monoclinic K₃SiCl₆ (C2/m, no. 12)
functional: r2SCAN+rVV10
density: 1.90 g/cm³
energy above competing phases: 51 meV/atom
cohesive energy: 3.43 eV/atom